crystal & symmetry & system & theory & result & experimental value \\
\hline
ordered CdBr$_{0.75}$Cl$_{1.25}$ & R3m, No. 160 & - & HSEsol & theoretical E$_{g}$ 4.3 eV & - \\
GaRhMn$_{2}$ & Pmmn, No. 59 & - & r²SCAN & ρ 8.28 g/cm3; E$_{compound}$ − E$_{competing}$ phases 43 meV atom⁻¹; E$_{coh}$ 4.07 eV/atom; density of states at the Fermi level 0.39 per eV per atom & - \\
BiRh$_{4}$Mn$_{3}$ & Im$\bar{3}$m, No. 229 & - & r2SCAN+rVV10 & net magnetic moment μ 1.8 μ_B/atom & - \\
NaBe2F5 & Cm & - & HSE & theoretical E$_{g}$ 8.8 eV & - \\
TaV2C2 & P63/mmc & - & r²SCAN & net magnetic moment μ 0.0 μ_B/atom & - \\
CrCaNaF$_{6}$ & P6$_{3}$22, No. 182 & - & r2SCAN+U & volume per atom 14 Å³ per atom & - \\
BeK$_{3}$H$_{5}$ & P6$_{3}$mc, No. 186 & - & a fit to the RPA's screening (on r2SCAN's bands) & range-separation parameter μ 1.21 Å⁻¹ & - \\
MnTcCl6 & R3 & - & r2SCAN+rVV10 & volume per atom 24 Å³ per atom & - \\
Li7Bi2S3Br7 & P3m1 & - & r2SCAN+D4 & formation energy per atom -1.4 eV/atom & - \\
VPd$_{3}$Hg$_{2}$Se$_{6}$ & P$\bar{3}$m1, No. 164 & - & r²SCAN & volume per atom 21 Å³ per atom & - \\
C$_{3}$H$_{7}$O$_{3}$Br & P1, No. 1 & - & r2SCAN+rVV10 & ρ 1.89 g/cm3; E$_{compound}$ − E$_{competing}$ phases 368 meV atom⁻¹; E$_{coh}$ 3.94 eV/atom & - \\
Sn$_{2}$SbSe$_{2}$I$_{3}$ & Cmc2$_{1}$, No. 36 & - & a fit to the RPA's screening (on r2SCAN's bands) & range-separation parameter μ 1.16 Å⁻¹ & - \\
Cs2AgFeBr6 & Fm-3m & - & r2SCAN+rVV10 & formation energy per atom -1.2 eV/atom & - \\
FeO(OH) (iron oxyhydroxide) & P2$_{1}$3, No. 198 & - & r²SCAN & ρ 4.70 g/cm3; E$_{compound}$ − E$_{competing}$ phases 113 meV atom⁻¹; E$_{coh}$ 4.50 eV/atom & FeO(OH) (goethite, Pnma): density = 4.37 g/cm³ \\
MnRb$_{4}$Se$_{3}$ & Cc, No. 9 & - & r²SCAN & net magnetic moment μ 0.0 μ_B/atom & - \\
Cl$_{6}$O$_{4}$F$_{8}$ & P$\bar{1}$, No. 2 & - & diffusion Monte Carlo on cohesion (with LDA's fixed nodes) & DMC cohesive energy 1.63 eV/atom & - \\
CrKF$_{4}$ & P4/mbm, No. 127 & - & GGA-PBE & PBE magnetic polarization μ_0M 0.00 T & - \\
BeLi$_{2}$GeO$_{4}$ & Pc, No. 7 & - & r2SCANh & formation energy per atom -2.4 eV/atom & - \\
Os$_{2}$ScC$_{2}$ & P$\bar{3}$m1, No. 164 & no spin & r²SCAN & compression modulus 231 GPa & - \\
Cs2LiAs7 & P21 & - & HSE & theoretical lowest direct bandgap 2.16 eV & - \\
CaSO4 & P-43m & - & HSE & theoretical lowest direct bandgap 7.91 eV & - \\
AuBa$_{2}$N & P6$_{3}$/mmc, No. 194 & - & mBJ & theoretical mBJ band gap 1.26 eV & - \\
Al$_{3}$Zn$_{2}$Ni$_{12}$La$_{2}$ & R32, No. 155 & - & r²SCAN & ρ 7.73 g/cm3; E$_{coh}$ 4.44 eV/atom; density of states at the Fermi level 0.64 per eV per atom & - \\
NaClO$_{4}$ (sodium perchlorate) & I4$_{1}$/a, No. 88 & - & PBE0 & theoretical E$_{g}$ 8.2 eV & - \\
BaFeRhAs2 & I-4m2 & - & r²SCAN & maximum magnetic moment on an individual atom 2.83 Bohr magnetons; μ$_{0M}$ 0.00 T; unsigned degree of spin polarisation at E$_{F}$ 0.0 %; energy change from FM to the most stable non-FM ordering -205 meV per magnetic atom & - \\
LiGaGe-type lithium zinc antimonide & - & - & r2SCAN+rVV10 & volume per atom 20 Å³ per atom & - \\
Y₂MnFe₂Si₅ & P4/mnc, #128 & - & GGA-PBEsol & formation energy per atom -0.8 eV/atom & - \\
eta-phase (Ni$_{2}$Nb$_{3}$Si) & - & compare: mixture & PBE against the same mixture & ΔE$_{PBE}$ vs. competing-phase mixture 54 meV atom⁻¹ & - \\
SBrF$_{8}$As & P1, No. 1 & - & r2SCAN+D4 & volume per atom 16 Å³ per atom & - \\
KLi3Br4 & P63mc & - & r²SCAN & formation energy per atom -1.7 eV/atom & - \\
ThY$_{2}$CaTe$_{6}$ & Fdd2, No. 43 & - & r2SCAN+rVV10 & net magnetic moment μ 0.0 μ_B/atom & - \\
PdFeLi$_{3}$O$_{5}$ & C2/m, No. 12 & - & r2SCAN+U & volume per atom 9 Å³ per atom & - \\